When oxygen at the nitrogen position (O$_{N}$) (site 1 of 4) in monoclinic B$_{3}$N$_{2}$P (space group No. 8) (1 in 12) is calculated with HSE06@PBE, the calculated largest E$_{g}$ near the Fermi energy is 1.345 eV, the calculated E$_{gap}$ (HOMO-LUMO) is 1.345 eV, the net spin magnetization integrated over the cell is 1 Bohr magnetons and the maximum local spin moment is 0.136 Bohr magnetons.

We ran PBE+D3 on monoclinic ordered SnS$_{1.75}$Se$_{0.25}$ (space group No. 6) and found that its calculated largest E$_{g}$ near the Fermi energy is 1.051 eV and its calculated E$_{gap}$ (HOMO-LUMO) is 1.051 eV.

Measurements on undoped HfO2 (monoclinic, P21/c) find a band gap of 5.7 eV. When nitrogen at the oxygen position (N$_{O}$) (4-fold site) in monoclinic hafnia (space group No. 14) (12.5% N) is calculated with PBE0, the calculated largest E$_{g}$ near the Fermi energy is 2.922 eV, the calculated E$_{gap}$ (HOMO-LUMO) is 2.371 eV, the net spin magnetization integrated over the cell is 1 Bohr magnetons and the maximum local spin moment is 0.512 Bohr magnetons.

We ran PBE0 on Al substituting for Si (site 3 of 4) in GeSi2C3 (space group P3m1) (25% Al) and found that its calculated largest E$_{g}$ near the Fermi energy is 1.837 eV and its calculated E$_{gap}$ (HOMO-LUMO) is 0.000 eV.

When a neutral cadmium-on-magnesium antisite (Cd$_{Mg}$) in trigonal ordered Mg$_{0.5}$Cd$_{0.5}$S (space group No. 156) (36-atom cell) is calculated with HSEsol, the calculated largest E$_{g}$ near the Fermi energy is 2.910 eV and the calculated E$_{gap}$ (HOMO-LUMO) is 2.910 eV.

Experiment gives AlN (P63mc) a band gap of 6.2 eV (2H, 300 K). When wurtzite AlN (space group P63mc) is calculated with DFT (PBE), the calculated largest E$_{g}$ near the Fermi energy is 4.288 eV and the calculated E$_{gap}$ (HOMO-LUMO) is 4.288 eV.

We ran HSE06+D3(BJ) on a neutral missing selenium atom (v$_{Se}$) in orthorhombic ordered ZnS$_{0.75}$Se$_{0.25}$ (space group No. 38) (48-atom cell) and found that its calculated largest E$_{g}$ near the Fermi energy is 2.918 eV and its calculated E$_{gap}$ (HOMO-LUMO) is 2.918 eV.

When neutral interstitial hydrogen (H$_{i}$) in tetragonal sodium orthovanadate (space group No. 121) (under +2.4% of biaxial strain in the (001) plane, 32-atom cell) is calculated with r2SCAN meta-GGA, the calculated largest E$_{g}$ near the Fermi energy is 2.988 eV and the calculated E$_{gap}$ (HOMO-LUMO) is 0.979 eV.

When tetragonal PTO is calculated with mBJ, the calculated largest E$_{g}$ near the Fermi energy is 2.367 eV and the calculated E$_{gap}$ (HOMO-LUMO) is 2.367 eV.

When Te substituting for Br in Li4Br3Cl (space group Pm-3m) (1 in 12) is calculated with HSE06@PBE, the calculated largest E$_{g}$ near the Fermi energy is 3.458 eV, the calculated E$_{gap}$ (HOMO-LUMO) is 1.252 eV, the net spin magnetization integrated over the cell is 1 Bohr magnetons and the maximum local spin moment is 0.319 Bohr magnetons.

When a neutral missing oxygen atom (v$_{O}$) (2-fold site) in trigonal Cs$_{3}$As$_{5}$O$_{9}$ (space group No. 157) (34-atom cell) is calculated with HSE06@PBE (remark: doubtful), the calculated largest E$_{g}$ near the Fermi energy is 2.279 eV.

When monoclinic Li$_{6}$GeMoO$_{8}$ (space group No. 3) is calculated with SCAN, the calculated largest E$_{g}$ near the Fermi energy is 2.563 eV and the calculated E$_{gap}$ (HOMO-LUMO) is 2.563 eV.

When a neutral missing oxygen atom (v$_{O}$) (site 2 of 3) in orthorhombic ordered Sn$_{0.25}$Si$_{0.75}$O$_{2}$ (space group No. 71) (48-atom cell) is calculated with r2SCAN meta-GGA, the calculated largest E$_{g}$ near the Fermi energy is 3.108 eV and the calculated E$_{gap}$ (HOMO-LUMO) is 3.108 eV.

We ran DFT (PBE) on arsenic at the selenium position (As$_{Se}$) in orthorhombic ordered SnS$_{1.5}$Se$_{0.5}$ (space group No. 46) (1 in 4) and found that its calculated largest E$_{g}$ near the Fermi energy is 0.287 eV and its calculated E$_{gap}$ (HOMO-LUMO) is 0.000 eV.

We ran DFT (PBEsol) on monoclinic ZrTiSi$_{2}$O$_{8}$ (space group No. 6) and found that its calculated largest E$_{g}$ near the Fermi energy is 4.198 eV and its calculated E$_{gap}$ (HOMO-LUMO) is 4.198 eV.

We ran HSE06@PBE on tetragonal ordered ZnS$_{0.5}$Se$_{0.5}$ (space group No. 115) and found that its calculated largest E$_{g}$ near the Fermi energy is 2.501 eV and its calculated E$_{gap}$ (HOMO-LUMO) is 2.501 eV.

When W substituting for Nb (3-fold site) in NaLiNb2O6 (space group R3) (1 in 8) is calculated with DFT (PBEsol), the calculated largest E$_{g}$ near the Fermi energy is 3.541 eV and the calculated E$_{gap}$ (HOMO-LUMO) is 0.257 eV.

When LiNbO3-type ScFeO$_{3}$ is calculated with r2SCAN+rVV10, the calculated largest E$_{g}$ near the Fermi energy is 2.037 eV and the calculated E$_{gap}$ (HOMO-LUMO) is 2.037 eV.

When N substituting for O (site 5 of 7) in Na2Mn3O7 (space group P-1) (1 in 14) is calculated with PBE0 (remark: doubtful), the calculated largest E$_{g}$ near the Fermi energy is 2.386 eV, the calculated E$_{gap}$ (HOMO-LUMO) is 2.386 eV, the net spin magnetization integrated over the cell is 17 Bohr magnetons and the maximum local spin moment is 2.967 Bohr magnetons.

We ran PBE+U on Ba2SrTi3O9 (space group Amm2) and found that its calculated largest E$_{g}$ near the Fermi energy is 2.423 eV and its calculated E$_{gap}$ (HOMO-LUMO) is 2.423 eV.

When a neutral missing sulfur atom (v$_{S}$) (site 1 of 4) in monoclinic KSbP$_{2}$S$_{7}$ (space group No. 5) (33-atom cell) is calculated with DFT (PBE), the calculated largest E$_{g}$ near the Fermi energy is 2.313 eV and the calculated E$_{gap}$ (HOMO-LUMO) is 2.313 eV.

We ran DFT (PBE) on a neutral rubidium-on-cesium antisite (Rb$_{Cs}$) (site 2 of 2) in orthorhombic ordered Cs$_{0.75}$Rb$_{0.25}$Cl (space group No. 65) (32-atom cell) and found that its calculated largest E$_{g}$ near the Fermi energy is 4.915 eV and its calculated E$_{gap}$ (HOMO-LUMO) is 4.915 eV.

When trigonal GaAl$_{5}$N$_{6}$ (space group No. 156) is calculated with DFT (PBEsol), the calculated largest E$_{g}$ near the Fermi energy is 3.419 eV and the calculated E$_{gap}$ (HOMO-LUMO) is 3.419 eV.

When TaNbO5 (space group Pm) is calculated with HSEsol, the calculated largest E$_{g}$ near the Fermi energy is 3.049 eV and the calculated E$_{gap}$ (HOMO-LUMO) is 3.049 eV.